First-principles data

formula; space group; case; theory; remark; formation energy with Fermi level in mid gap [eV]
CuSrSF; P4/nmm; S-on-F antisite defect (SF), in the growth regime where the defect forms most readily; r²SCAN with HSE06 band edges; further charges may be stable; 2.27
Ag2BaO2; I41/amd; Ag-on-Ba antisite defect (AgBa), chemical potentials set by the host's decomposition products; r²SCAN with HSE06 band edges; further charges may be stable; 0.26
AlTbSr2Se5; Cmc21; Tb vacancy (VTb), in the growth regime where the defect forms most readily; r²SCAN+rVV10 with HSE06 band edges; further charges may be stable; 1.79
GeAsSe; Pnna; O on Se's site, in the growth that favours it most; r²SCAN+rVV10 with HSE06 band edges; further charges may be stable; 0.71
alpha-anhydrous magnesium sulfate; -; Li incorporated on the Mg sublattice (LiMg), in the growth regime where the defect forms most readily; r²SCAN with HSE06 band edges; further charges may be stable; -0.94
cadmium orthoarsenate (Cd3(AsO4)2); P21/c; Li incorporated on the Cd sublattice (LiCd), 4e site at (0.36, 0.69, 0.63), most favorable growth conditions for the defect; r²SCAN with HSE06 band edges; -; 1.45
petedunnite (ZnCaSi2O6); -; P incorporated on the Si sublattice (PSi), in the growth regime where the defect forms most readily; r²SCAN with HSE06 band edges; -; 0.63
Sr2(NO3)(OH)3; P-62m; Li on Sr's site, in equilibrium with the phases into which the crystal would decompose; r²SCAN with HSE06 band edges; further charges may be stable; 2.01
Sn2Ca5As6; Pbam; As vacancy (VAs), Wyckoff position 4h (0.07, 0.39, 0.5), at the chemical potential limit most favourable to the defect; r²SCAN+rVV10 with HSE06 band edges; further charges may be stable; 0.32
yttrium oxytelluride (Y2O2Te); I4/mmm; O-on-Te antisite defect (OTe), in the growth regime where the defect forms most readily; r²SCAN with HSE06 band edges; -; 1.77
Sr4Se3S; R-3m; S interstitial (S_i), in the growth regime where the defect forms most readily; r²SCAN+rVV10 with HSE06 band edges; further charges may be stable; 1.48
Sn2TeS3; C2/m; Te-on-Sn antisite defect (TeSn), Wyckoff position 4g (0, 0.25, 0), chemical potential limit giving the lowest defect formation energy; r²SCAN+rVV10 with HSE06 band edges; further charges may be stable; 0.59